| formula | space group | theory | result |
|---|---|---|---|
| AlRhF6 | R-3 | HSE06 | computed direct gap Eg^dir 4.38 eV; computed band gap with SOC 4.35 eV |
| MgSb2Se4 | C2/m | HSE06 | computed direct gap Eg^dir 1.01 eV; computed band gap with SOC 0.82 eV; computed min. direct gap (incl. SOC) 0.91 eV |
| BaCrF8Sn2 | P-1 | HSE06 | computed direct gap Eg^dir 3.55 eV; computed band gap with SOC 3.54 eV |
| SrMgSnBr6 | P42nm | r2SCAN+rVV10 | computed direct gap Eg^dir 3.49 eV; computed band gap with SOC 3.29 eV |
| K2Li12Te7 | P-3 | HSE06 | computed direct gap Eg^dir 3.07 eV; computed band gap with SOC 2.90 eV; computed min. direct gap (incl. SOC) 3.00 eV |
| CsRbMn2Br6 | C2/c | r2SCAN+U+rVV10 | computed direct gap Eg^dir 4.19 eV |
| Na2Tl3RhF9 | P-3m1 | HSE06 | computed direct gap Eg^dir 0.81 eV |
| AlN3Sr3 | P2_1/c | HSE06 | computed direct gap Eg^dir 3.00 eV; computed band gap with SOC 2.84 eV |
| hexagonal potassium fluorogermanate | P6_3mc | HSE06 | computed direct gap Eg^dir 8.79 eV; computed band gap with SOC 8.78 eV |
| LaO24Y15 | C2 | HSE06 | computed direct gap Eg^dir 5.57 eV; computed band gap with SOC 5.51 eV |
| ZnIn2CrCl6 | Cm | r2SCAN+U+rVV10 | computed direct gap Eg^dir 1.73 eV |
| FeNa3O12S3 | R-3 | HSE06 | computed direct gap Eg^dir 3.52 eV |
| C8H22N8NiO10 | P-1 | HSE06 | computed direct gap Eg^dir 6.14 eV |
| Br10NiY6 | P-1 | HSE06 | computed direct gap Eg^dir 0.96 eV; computed band gap with SOC 0.85 eV |
| LiP5 | Pna21 | HSE06 | computed direct gap Eg^dir 1.98 eV; computed band gap with SOC 1.97 eV |
| CsO8SbV2 | P-3 | r2SCAN | computed direct gap Eg^dir 3.41 eV; computed band gap with SOC 3.29 eV |